Calculated properties

Compound  Symmetry  System  Theory  Remark  Result
Si<sub>40</sub>O<sub>70</sub> model of amorphous SiOₓ with x = 1.75  -  reaction Si-Si + HBr → Si-Br + H-Si of one molecule with one Si-Si bond, lowest found in a search over such bonds  PBE0-D3(BJ) on r²SCAN+rVV10 geometries  barely checked against measurements; the glass is a bond-switching model; probably about 0.2 eV too low, to judge by coupled cluster on molecules  E(TS) − E(free molecule) − E(empty glass) 0.91 eV
Si(111) terminated with one H per outermost Si atom  -  etch step (*Si)SiI3 + I(g) → *Si• + SiI4(g) (I• breaking the last Si-Si back bond; once the site has reacted with 2 HI), 1.15 nm² cell  r²SCAN+rVV10  not checked against measurements; without the halogen atom's spin-orbit coupling  adsorption energy of the unreacted molecule (negative = exothermic) -0.61 eV
hydroxylated wurtzite ZnO(0001), with 5.6 bridging OH per nm²  -  surface Zn atom (bonded to 3 O, and to S of the adsorbate; 1.2 Å below the adsorbate-free surface's top heavy atom) beside the adsorbed product of the step OH* + H2S → SH* + H2O, coverage 0.92 per nm²  r²SCAN on r²SCAN+rVV10 geometries  the slab has an unscreened polarization field; the product may have lower forms  initial-state Bader charge of Zn (no core hole) 1.17 e; Zn Bader charge (core-hole state, incl. hole charge) 1.73 e
beta-Ga<sub>2</sub>O<sub>3</sub>  -  point defect Re<sub>Ga</sub>, charge +2, spin 1, on the Ga site with 6 O at a mean 2.00 Å, about C1 symmetry, nucleus: Ga with 4 O at 1.81 to 1.90 Å, 3.42 Å from the atom with the most spin  HSE06  -  ⁶⁹Ga quadrupolar coupling constant C<sub>Q</sub> 30.9 MHz; asymmetry parameter η 0.87; net unpaired spin inside the atomic Voronoi polyhedron 0.005 electrons; s-projected spin magnetization within the atom's PAW sphere 0.002 electrons; N<sub>p</sub>↑ − N<sub>p</sub>↓ in the atom's PAW sphere 0.004 electrons; d-projected spin magnetization within the atom's PAW sphere 0.001 electrons
cubic ordered ZnSe<sub>0.25</sub>S<sub>0.75</sub>  P-43m  vanadium replacing Zn, an ordered alloy  HSE06  this method missed its lab check on levels  zero-phonon line for hole capture in charge state 0 1.62 eV; relaxation energy for hole capture in charge state 0 0.45 eV; mean phonon energy ħω for hole capture at q = 0 33 meV; Huang–Rhys factor (lower bound) for hole capture in the 0 charge state 13.7; ΔE<sub>b</sub> (classical, nonradiative hole capture, q = 0) 0.76 eV; emission peak energy for radiative hole capture in charge state 0 1.17 eV
*RhF<sub>6</sub> → *RhF<sub>5</sub> + *F on Rh(111) predosed with aluminum to 11.9 atoms nm⁻²  -  1.01 nm² cell  harmonic transition-state theory on RPBE//rev-vdW-DF2  the search may have missed a lower arrangement of the layer; may be too fast, as any rise to the separated fragments isn't counted; further bonds break past the saddle  log10 of the reaction probability per gas-surface collision at 300 °C 0.0
insertion channel of the gas-phase SiF<sub>2</sub> + NiCl<sub>2</sub> reaction leading to Ni(SiClF<sub>2</sub>)Cl  -  -  PBE0-D3(BJ)//ωB97X-D3(BJ)  the same calculation in ωB97M-V missed its lab check on activation energies  enthalpy change from the isolated reactants to the transition state of step 2 of 2 on the S = 1 surface at 298 K -111.0 kJ/mol
α-Al2O3  R-3c  C on Al's site next to a vacancy of O, net spin 2 μB at charge -1 and 1 μB at charge -2  r2SCAN  the same atoms are lower as another defect; it has rearranged away from the named sites; such values missed their lab check  photoluminescence linewidth at 0 K for recombination of a conduction-band electron with the defect in charge state -1 0.88 eV; luminescence band width at 0 K for capture of a hole by the defect with charge -2 0.82 eV
tetragonal HfSiO<sub>4</sub>  I4<sub>1</sub>/amd  Al<sub>Si</sub>-F<sub>O</sub>, charge +1, spin 1/2, about C1 symmetry, nucleus: Al with 3 O at 1.68 to 1.79 Å and 1 F at 1.73 Å, part of the defect, 1.79 Å from the atom with the most spin  HSE06  the isotropic part lacks core polarization  smallest-magnitude principal value of the ²⁷Al hyperfine tensor -20.4 MHz; ²⁷Al principal hyperfine constant A<sub>ii</sub> (middle in magnitude) -24.3 MHz; largest-magnitude principal component of A(²⁷Al) -25.0 MHz
amorphous oxide of Ga and Zn in the atomic ratio 2:1  -  O atom (bonded to 2 Ga and 1 Zn; 3.57 Å from the defect) at interstitial H (charge -1; as a hydroxyl; nearest metals Ga at 2.4 Å, Zn at 2.7 Å, Ga at 2.8 Å, Ga at 3.0 Å and Ga at 3.0 Å)  LAK on r²SCAN geometries  such values missed their lab check; a learned potential made the glass; metals trap two of the electrons  ¹⁷O NMR quadrupolar coupling parameter C_Q 4.22 MHz
initially bare tetragonal SrTiO3(001), TiO2-ended, after replacing 14.9 O per nm² by S  -  1.21 nm² cell  r²SCAN+rVV10  a rebuilt layer, which a real surface needn't reach; from a provisional projection  initial mean ICOHP of intact Sr–O backbonds, surface Sr later bonded to 4 added S -0.53 eV; mean ICOHP of the intact Sr–O back bonds after modification, for surface Sr bonded to 4 added S -0.64 eV
hydroxylated monoclinic HfO<sub>2</sub>(-111) slab carrying 2.3 terminal OH groups, 2.3 bridging OH groups and 2.3 H<sub>2</sub>O molecules per square nanometer of surface  -  C atom (bonded to 3 H and C; one of 2 alike) of intact adsorbed iPrOH, coverage 0.76 per nm²  r²SCAN ΔSCF on r²SCAN+rVV10 geometries  not checked against measurements  C 1s chemical shift with respect to C bonded to 3 H and C in isopropyl alcohol vapor, averaged over 2 atoms -0.43 eV; initial-state part of the C 1s shift (relative to C bonded to 3 H and C in gaseous iPrOH, a mean over 2 such atoms) 0.69 eV; final-state (screening) part of the C 1s shift (relative to C bonded to 3 H and C in gaseous iPrOH, a mean over 2 such atoms) -1.12 eV